First-principles data

Calculations on the point defect In_{Zn} in ordered Mg₀.₅Zn₀.₅S (space group P4̄m2) (1 out of 8) with r²SCAN+D3(BJ) yield a net spin moment of the cell of 0.943 μB and a largest spin moment on one atom of 0.243 μB.
With vdW-DF-cx, we obtain for the point defect Rh_{Cu} in delafossite YCuO₂ (space group R3̄m) (x_Rh = 14.3%) (remark: doubtful) a calculated widest gap near the Fermi level of 1.859 eV. Experimentally, undoped YCuO2 (phase not stated) has an optical gap of 3.5 eV.
With r2SCAN meta-GGA, we obtain for Heusler Co₂MnGa a density of states within about 0.4 eV of the Fermi level of 0.803 states/eV per atom, a spin polarisation near the Fermi level of 7.49 % and a largest spin moment on one atom of 3.041 μB. Measurements on it find an ordered moment of 3 μB (L21, for Mn).
With HSE06 hybrid DFT, we obtain for the point defect Au_{Ta} in M-type GdTaO₄ (1 out of 4) a calculated gap between filled and empty levels of 2.897 eV, a net spin moment of the cell of 28 μB and a largest spin moment on one atom of 6.929 μB.
With r²SCAN+D4, we obtain for the point defect V_{Ag}× (site 2 of 2) in AgPS₄ (space group P1̄) (36-atom host supercell, chemical potentials taken from the elemental phases) a formation energy of 1.64 eV.
Calculations on MnFeAl (space group P4/nmm) with MACE-MPA-0 (machine-learned potential) yield a bulk modulus of 120 GPa.
Calculations on the point defect V_{Te}× (site 4 of 5) in Ge₆STe₅ (space group Pm) (cell size N_atoms = 24) with PBE0-1/3 yield a calculated widest gap near the Fermi level of 1.581 eV and a calculated gap between filled and empty levels of 1.581 eV.
Calculations on Hf₃Zr₂S₉Se (space group P3m1) with r²SCAN0 yield a calculated widest gap near the Fermi level of 2.073 eV and a calculated gap between filled and empty levels of 2.073 eV.
Calculations on Y₃Sc₂(001) (space group C2/c) (d_slab = 4.1 Å) with DFT-LDA yield a density of states within about 0.2 eV of the Fermi level of 2.615 states/eV per atom.
Calculations on the point defect Te_{As} in AlB₃P₃As (space group Pm) (1 out of 8) with PET-OMAD-S (machine-learned potential) yield a substitution energy of 1.32 eV.
Calculations on Si substituting for Al (site 1 of 3) in TiAl2 (space group Cmmm) (1 in 24) with DFT (PBEsol) yield a substitution energy of -0.24 eV.
With PET-MAD-S 1.6 (machine-learned potential), we obtain for Mg₃RhGa₂ (space group Immm) (remark: doubtful: it relaxed to a cell whose proportions differ from the given one's by over 8%) a shear modulus (Hill average) of 33.93 GPa, a Young's modulus (Hill average) of 87.05 GPa, a Poisson's ratio (Hill average) of 0.283, a longitudinal speed of sound in a polycrystal of 4.785 km/s, a transverse speed of sound in a polycrystal of 2.633 km/s and an elastic Debye temperature of 334.4 K.
Calculations on La₂Pd₄GeAs₃ (space group C222) with r²SCAN+SOC yield a density of states within about 0.4 eV of the Fermi level of 0.410 states/eV per atom.
With HSE06 hybrid DFT, we obtain for the point defect Ir_{Co} (4-fold site) in Hf₂Co₁₂Si₇ (space group P6̄) (1 out of 24) a calculated gap between filled and empty levels of 0.000 eV.
Calculations on ordered Zr₀.₇₅Ti₀.₂₅N(100) (space group I4/mmm) (d_slab = 6.7 Å) with r2SCAN meta-GGA yield a mean distance to the nearest neighbour of 2.180 Å, a distance between the film's outermost nuclei of 4.661 Å and a shortest distance between two atoms of 2.026 Å.
With DFT (PBEsol), we obtain for NbWMo₂ (space group Immm) a bulk modulus of 265 GPa.